Calculated properties

| crystal | space group | system | functional | volume [Å³ per atom] |
|---|---|---|---|---|
| KFe$_2$Ti$_4$O$_{11}$(OH) | C2/m | - | r²SCAN+U | 11.5 |
| ScNi2Al2Si | Cmmm | no spin | r2SCAN | 14.4 |